| compound | theory | remark | result |
|---|---|---|---|
| a-Ni0.54Ti0.27Hf0.19 | r²SCAN | a learned potential made the glass; this method failed its lab check | thermal conductivity (electron + phonon) at 100 K 1.71 W m-1 K-1; thermal conductivity (electron + phonon) at 150 K 2.39 W m-1 K-1; thermal conductivity (electron + phonon) at 200 K 3.04 W m-1 K-1; thermal conductivity (electron + phonon) at 250 K 3.67 W m-1 K-1; thermal conductivity (electron + phonon) at 400 K 5.57 W m-1 K-1; thermal conductivity (electron + phonon) at 500 K 6.86 W m-1 K-1 |
| a-Ni0.61Au0.22P0.17 | r²SCAN | a learned potential made the glass; the alloy has partly unmixed; this method failed its lab check | thermal conductivity (electron + phonon) at 600 K 13.2 W m-1 K-1 |
| amorphous Nb25Ni25Ti25Zr25 | r²SCAN | a learned potential made the glass; this method failed its lab check | thermal conductivity (electron + phonon) at 600 K 10.9 W m-1 K-1 |
| non-crystalline Ni0.55N0.2Al0.14B0.11 | r²SCAN | a learned potential made the glass; this method failed its lab check | thermal conductivity (electron + phonon) at 600 K 7.53 W m-1 K-1 |
| a-W0.52Zr0.48 | r²SCAN | a learned potential made the glass; this method failed its lab check | thermal conductivity (electron + phonon) at 600 K 10.5 W m-1 K-1 |
| a-Zr0.525Cu0.179Ni0.146Al0.1Ti0.05 | r²SCAN | a learned potential made the glass; this method failed its lab check | thermal conductivity (electron + phonon) at 100 K 1.87 W m-1 K-1; thermal conductivity (electron + phonon) at 150 K 2.63 W m-1 K-1; thermal conductivity (electron + phonon) at 200 K 3.35 W m-1 K-1; thermal conductivity (electron + phonon) at 250 K 4.06 W m-1 K-1; thermal conductivity (electron + phonon) at 400 K 6.20 W m-1 K-1; thermal conductivity (electron + phonon) at 500 K 7.64 W m-1 K-1 |
| a-Mo0.6Y0.24Ti0.16 | r²SCAN | a learned potential made the glass; this method failed its lab check | thermal conductivity (electron + phonon) at 600 K 10.6 W m-1 K-1 |
| amorphous Ti75Al25 | r²SCAN | a learned potential made the glass; some cells are partly ordered; this method failed its lab check | thermal conductivity (electron + phonon) at 600 K 8.09 W m-1 K-1 |